First-principles data

With r2SCAN+rVV10, we obtain for Ta(110) on CaZrO3(001) (orthorhombic perovskite structure) a spacing of 1.99 Å. With r2SCAN+rVV10, we obtain for the Ir(111)/CaF2(110) (fluorite structure) interface a spacing of 2.27 Å. With r2SCAN+rVV10, we obtain for the Au(001)/YPO4(100) (zircon structure) interface a spacing of 2.19 Å. With r2SCAN+rVV10, we obtain for Re(0001) on Al2O3(0001) (corundum structure) a spacing of 2.38 Å. With r2SCAN+rVV10, we obtain for the Rh(001)/TiO2-terminated SrTiO3(001) (cubic perovskite structure) interface a spacing of 2.14 Å. Calculations on the Cr(110)/Li2SiO3(100) (lithium metasilicate structure) interface with r2SCAN+rVV10 yield a spacing of 2.28 Å. Calculations on TiN(001) on Sr-ended SrHfO3(101) (orthorhombic perovskite structure) with r2SCAN+rVV10 yield a spacing of 2.31 Å. With r2SCAN+rVV10, we obtain for the In(101)/ZnGa2O4(001) (spinel structure) interface a spacing of 1.66 Å. With r2SCAN+rVV10, we obtain for Co(0001) on BP(110) (zinc blende structure) a spacing of 1.75 Å. With r2SCAN+rVV10, we obtain for the Mo(110)/BN(110) (zinc blende structure) interface a spacing of 1.96 Å. Calculations on the Pt(111)/Pb-terminated PbTiO3(100) (tetragonal perovskite structure) interface with r2SCAN+rVV10 yield a spacing of 2.43 Å. With r2SCAN+rVV10, we obtain for the Cd(0001)/GaN(10−10) (wurtzite structure) interface a spacing of 2.48 Å. Calculations on the Be(0001)/La2SiO5(−101) (X1 oxyorthosilicate structure) interface with r2SCAN+rVV10 yield a spacing of 2.02 Å. With r2SCAN+rVV10, we obtain for the Rh(111)/WO3(001) (monoclinic tungsten trioxide structure) interface a spacing of 1.95 Å. Calculations on the Ta(110)/NiGe(210) (MnP structure) interface with r2SCAN+rVV10 yield a spacing of 1.91 Å. With r2SCAN+rVV10, we obtain for Ru(0001) on W2C(111) (ζ-Fe2N structure) a spacing of 1.60 Å. With r2SCAN+rVV10, we obtain for the Au(111)/ZnTiO3(10−14) (ilmenite structure) interface a spacing of 1.92 Å. With r2SCAN+rVV10, we obtain for Sn(100) on MgSiN2(100) (β-NaFeO2 structure) a spacing of 2.33 Å. With r2SCAN+rVV10, we obtain for the TiN(001)/MgSiN2(100) (β-NaFeO2 structure) interface a spacing of 2.14 Å. Calculations on the Pd(111)/Al2O3(0001) (corundum structure) interface with r2SCAN+rVV10 yield a spacing of 2.17 Å. Calculations on Zn(0001) on Li3PO4(110) (lithiophosphate structure) with r2SCAN+rVV10 yield a spacing of 2.53 Å. With r2SCAN+rVV10, we obtain for the Ga(010)/ZnF2(110) (rutile structure) interface a spacing of 1.68 Å. Calculations on the CuAu(101)/AlPO4(10−12) (berlinite structure) interface with r2SCAN+rVV10 yield a spacing of 2.03 Å. Calculations on TiN(001) on Y2SiO5(001) (X2 oxyorthosilicate structure) with r2SCAN+rVV10 yield a spacing of 2.09 Å.